{"compound": "SiO2 on Si(001) (model 3)", "system": "Si atom (bonded to 1 O at 1.64 Å and 3 Si at 2.32 to 2.35 Å; 3.0 Å from the defect's centre; 2.4 Å into the Si from the interface) at a regular Si-Si bond with added H (charge 0; spin moment 1 μB; 0.5 Å into the Si from the interface) in a stack", "method": "r2SCAN ΔSCF on HSE06 geometries", "remark": "atoms' shifts narrowly missed their lab check; one small model of the interface; the mean of any spin-split line; the passivant doesn't stay bonded at the defect; the named bond stays whole, and another breaks; the frozen core made Si's shifts 12% too large in test molecules", "Si 2p XPS chemical shift from the mean binding energy inside the defect-free silicon [eV]": 0.57}